Computed values

| Crystal | Space group | Case | Method | Result |
|---|---|---|---|---|
| quaternary Heusler AlCoFeV | - | - | r2SCAN meta-GGA | net magnetization 0.25 Bohr magnetons per atom |
| NbZr$_3$C$_4$ | R-3m | neutral vacancy on the C sublattice (V$_{\mathrm{C}}$) (next to 3 Nb and 3 Zr), 32-atom cell | DFT (PBE) | mean radial displacement of the defect's first coordination shell (positive outward) 0.081 Å; maximum host-atom displacement 0.107 Å |